ZrNbF₆ (zirconium niobium fluoride) (Fm3̄m, cubic) by r2SCAN+SOC (remark: doubtful: a missing or small moment may come from starting with too little spin, or none) -> density of states within about 0.2 eV of the Fermi energy 1.098 states/eV per atom
NaAg₂InCl₆ (sodium silver indium chloride) (R3, rhombohedral) by LDA -> theoretical Eg (direct) 1.649 eV